Simulation summary

the first intermediate in the aqueous cleavage of the Ga-O bond of Ga(OH)2(H2O)-OGa(OH)2(H2O) (a cluster model of Ga2O3) by HF2⁻, 3 further explicit waters, etchant at 1 mol/L, a path on which the metal first binds the new group; at this point: with the bond whole and a new group other than water on the metal by B3LYP-D4/C-PCM => ∠(new ligand–central atom–leaving group) 117 °